| Formula | Symmetry | System | Method | Remark | Result |
|---|---|---|---|---|---|
| tetragonal As3 Y2 Zr1 (110) surface | I4/mmm | 5.6 Å thin film | r2SCAN meta-GGA | - | DOS near E_F (about ±0.2 eV) 0.270 states/eV per atom |
| trigonal Ba1 F6 Ni1 Sr1 | P3m1 | - | rev-vdW-DF2+SOC | - | largest atomic spin magnetic moment 1.653 μ_B; largest orbital moment magnitude on any atom 0.150 μ_B |
| CdHgSe2 | Cm | (010) surface, 4.3 Å film | HSE06 hybrid DFT | - | calculated E_g^dir 2.251 eV |
| cubic Ca3 Se4 Sn1 | Pm-3m | - | r2SCAN meta-GGA | - | mean atomic volume 26.5 Å^3/atom |
| LaPtRhGe2 | - | (100) film, about 8 Å thick (on the ordered crystal's own axes), with Ir for the outermost Pt | r2SCAN meta-GGA | - | workfunction 3.91 eV |
| tetragonal Cu1 Pt2 W1 (110) surface | P4/mmm | 5.9 Å thin film | DFT (PBEsol) | - | surface energy 2.71 J/m2 |
| tetragonal Ce1 Ni2 P2 (100) surface | I4/mmm | 5.8 Å thin film | DFT (PBEsol) | - | workfunction 3.76 eV |
| hexagonal N1 Sc2 (11-20) surface | P63mc | 4.8 Å thin film | HISS | - | workfunction 3.11 eV |
| monoclinic K2 Te5 | C2/m | Br at the Te position (BrTe) (4-fold site), 1 of 20 replaced | BLYP | doubtful: it includes the strain energy of another functional's geometry | substitution energy E_sub 0.16 eV |
| cubic W | Pm-3n | substitutional Ta (TaW) (12-fold site), 1 of 32 replaced | r2SCAN meta-GGA | - | DOS near E_F (about ±0.4 eV) 0.378 states/eV per atom |
| In2SeS | Pmn21 | (100) surface, 10.1 Å film | HSE06 hybrid DFT | - | calculated band gap 1.96 eV |
| hexagonal Ba1 Sn1 Zn1 (11-20) surface | P63/mmc | 9.3 Å thin film | r2SCAN meta-GGA | - | surface energy 0.72 J/m2 |